[r2SCAN] polar orthorhombic (Pca21) ZrO₂ with Si on 6.25% of the cation sites, (001) film with ε_xx = ε_yy = -2% in the film plane, one Zr₃₀Si₂O₆₄ SQS supercell, homogeneous reversal via space group Pbcm, O atoms traversing the cation planes (remark: the same calculation in r2SCAN+rVV10 missed its lab check; real films switch at far lower fields): forward intrinsic coercive field (maximum-slope estimate from the switching path) = 30.2 MV/cm, intrinsic coercive field for backward switching, from the steepest slope of the energy path = 15.0 MV/cm
[r2SCAN] Sc-doped wurtzite GaN with Sc on 25% of cation sites, (0001) film, -3% biaxial strain, Ga₃₆Sc₁₂N₄₈ SQS cell, homogeneous polarization switching via the h-BN-like structure (remark: the same calculation in r2SCAN+rVV10 missed its lab check; real films switch at far lower fields): forward intrinsic coercive field (maximum-slope estimate from the switching path) = 45.5 MV/cm, intrinsic coercive field for backward switching, from the steepest slope of the energy path = 46.9 MV/cm
[r2SCAN+rVV10] polar orthorhombic (Pca21) HfO2 with Al on 6.25% of the cation sites and compensating vacancies on 1.56% of the O sites, (001) film at 0% biaxial strain, one quasi-random Hf30Al2O63 cell, uniform polarization reversal with oxygen crossing the cation planes, through Pbcm (remark: this method missed its lab check; real films switch at far lower fields): forward intrinsic coercive field (maximum-slope estimate from the switching path) = 19.4 MV/cm, intrinsic coercive field for backward switching, from the steepest slope of the energy path = 15.7 MV/cm
[LDA] wurtzite AlN with Zn on 8.33% of the cation sites and Si on 8.33% of the cation sites, (0001) film at -1% biaxial strain, one quasi-random Al40Zn4Si4N48 cell, uniform polarization reversal through the layered hexagonal structure (remark: the same calculation in r2SCAN+rVV10 missed its lab check; real films switch at far lower fields): forward intrinsic coercive field (maximum-slope estimate from the switching path) = 41.1 MV/cm, intrinsic coercive field for backward switching, from the steepest slope of the energy path = 42.0 MV/cm